DFT results

Task: estimate the r2SCAN with HSE06 band edges result for the magnesium self-interstitial in CaMgSi (No. 62) (in the growth that favours it most) (remark: further charges may be stable).
Answer: formation energy at the VBM for charge state +2 2.41 eV, formation energy at the VBM for charge state +1 2.65 eV and formation energy at the VBM for charge state 0 2.93 eV

Task: estimate the r2SCAN with HSE06 band edges result for tantalum-site tungsten in weberite-type Y3TaO7 (No. 20) (remark: further charges may be stable).
Answer: unpaired electron count at charge +1 0.00, unpaired electron count at charge 0 1, unpaired electron count at charge -2 1 and unpaired electron count at charge -3 2